Calculated properties

Crystal  Space group  Case  Method  Remark  Energy of formation [eV/atom]
ordered AlP0.25As0.25Sb0.5  Cm, monoclinic  -  MACE-MPA-0 (machine-learned potential)  -  -0.3
InGaSe2  R3m  sheet, 1 layer  PBE+D3(BJ)  -  -0.4
ordered Sc0.5Al0.5N  Pmmn, orthorhombic  -  PET-OMAD-S (machine-learned potential)  -  -1.7
Ta2NbCN2  Amm2, orthorhombic  -  PBE  -  -0.9
W2MoS3Se3  Cm, monoclinic  -  PBE+D3(BJ)  -  -0.8
Sn2GeBi3Sb3Se12  -  two-dimensional crystal  revPBE  doubtful: it includes the strain energy of another functional's geometry  -0.3
ordered Hg0.2Zn0.8Se0.6Te0.4  R3m, rhombohedral  -  PBEsol  -  -0.5
magnesium cadmium zinc oxide MgCdZnO3  P21/m, monoclinic  -  PBEsol  -  -1.7